First-principles data

GW (G0W0@HSE06) predicts that gallium(II) oxide in Immm, No. 71 has a theoretical band gap of 4.0 eV.
r2SCAN predicts that Al₃As₂Sb in Cmc2₁, No. 36 (using the Ga₃As₂Sb cell parameters) has a theoretical band gap of 1.6 eV.
PBEsol predicts that Cu2CdSnS2Te2 in Fmm2 (at 1 GPa) has a theoretical band gap of 0.0 eV.
PBEsol gives Ta₃VWCr in Imm2, No. 44 a theoretical band gap of 0.0 eV.
rVV10 predicts that tellurium disulfide in R-3m, No. 166 has a theoretical band gap of 0.2 eV.
HISS predicts that Sc₂TiSe₄ in Cmmm, No. 65 (using the Sc₂HfSe₄ cell parameters) has a theoretical band gap of 0.0 eV.
HSE06 gives Li2SrCaBi2 in P-3m1 a theoretical band gap of 0.8 eV.
HSE06 gives distrontium silicate in Fddd, No. 70 a theoretical band gap of 5.7 eV.